First-principles data

transition-state theory on r²SCAN+rVV10 gives the reaction RuCpEt(CO)2 → Ru(C5H5)(CO)2* + Et* (RuCpEt(CO)2 = dicarbonyl(cyclopentadienyl)(ethyl)ruthenium) at a full inhibitor layer of acetylacetone (enol) (bound by Hacac → C5H7O2* + ½ H2; 3.4 per nm²) on clean TiN(100) (at a gas pressure of 10 Pa, in a 1.78 nm² simulation cell) (remark: not checked against measurements; from a constrained structure, not a true saddle; its electronic state is in doubt; the final products' energy is unknown; with estimated vibrations) a log10 of the net rate per site in s⁻¹, ignoring competing reactions (150 °C) of -52.1, a log10 of the net rate per site in s⁻¹, ignoring competing reactions (250 °C) of -42.3 and a log10 of the net rate per site in s⁻¹, ignoring competing reactions (350 °C) of -35.5. transition-state theory on r²SCAN+rVV10 predicts that the reaction OH* + toluidine → C7H8N* + H2O (toluidine = p-toluidine) on amorphous HfO2 with 6.7 OH/nm² (at a gas pressure of 10 Pa, in a 1.19 nm² simulation cell) (remark: this method missed its lab check on sticking probabilities; one patch of a glass that a learned potential made) has a log10 of the reverse rate constant in s⁻¹ (250 °C) of 12.9 and a log10 of the reaction probability per collision (250 °C) of -6.6.